Simulation summary

Q: What does CCSD(T)//ωB97X-D3(BJ) give for the gas-phase dissociation TaEtCl → TaEt + Cl (remark: not checked against measurements; a ground state's spin is unsure; spin-contaminated)?
A: The bond dissociation energy D_0 is 5.14 eV.

Q: What does B2GP-PLYP-D3(BJ)//ωB97X-D3(BJ) give for the gas-phase dissociation TiCl3(NMe2) → TiCl3 + NMe2 (remark: not checked against measurements)?
A: The bond dissociation energy D_0 is 3.39 eV.

Q: What does ωB97M-V//ωB97X-D3(BJ) give for gas-phase CFBrI2 fragmenting into CBrI2 and atomic fluorine (remark: not checked against measurements)?
A: The bond dissociation energy D_0 is 4.35 eV.

Q: What does ωB97M-V//ωB97X-D3(BJ) give for the gas-phase dissociation HfF4(NHMe2) → HfF4 + HNMe2 (remark: not checked against measurements)?
A: The bond dissociation energy D_0 is 1.22 eV.

Q: What does r²SCAN-D4//ωB97X-D3(BJ) give for the gas-phase dissociation Si(NH2)(OMe)3 → Si(OMe)3 + NH2 (remark: not checked against measurements)?
A: The bond dissociation energy D_0 is 4.61 eV.

Q: What does ωB97M-V//ωB97X-D3(BJ) give for the gas-phase dissociation CoH(chd) → Co(chd) + H (chd: 1,3-cyclohexadiene) (remark: not checked against measurements; a ground state's spin is unsure)?
A: The bond dissociation energy D_0 is 3.26 eV.

Q: What does CCSD(T)//ωB97X-D3(BJ) give for the dissociation of gaseous TiF(OH)2 into TiF(OH) and OH (remark: not checked against measurements)?
A: The bond dissociation energy D_0 is 5.31 eV.

Q: What does CCSD(T)//ωB97X-D3(BJ) give for the gas-phase dissociation Al(NMe2) → Al + NMe2 (remark: not checked against measurements)?
A: The bond dissociation energy D_0 is 3.81 eV.

Task: estimate the CCSD(T)//ωB97X-D3(BJ) result for the gas-phase dissociation MoCl(NMe2) → Mo(NMe2) + Cl (remark: not checked against measurements).
Answer: bond dissociation energy D_0 4.64 eV

Q: What does r²SCAN-D4//ωB97X-D3(BJ) give for gas-phase PBr3 fragmenting into PBr2 and atomic bromine (remark: not checked against measurements)?
A: The bond dissociation energy D_0 is 2.57 eV.

Q: What does CCSD(T)//ωB97X-D3(BJ) give for the gas-phase dissociation ZrCl2(NH2)2 → ZrCl2(NH2) + NH2 (remark: not checked against measurements)?
A: The bond dissociation energy D_0 is 4.25 eV.

Task: estimate the ωB97M-V//ωB97X-D3(BJ) result for the gas-phase dissociation tBu → CMe2 + CH3 (parent molecule: tert-butyl radical) (remark: not checked against measurements; a ground state's spin is unsure).
Answer: bond dissociation energy D_0 3.95 eV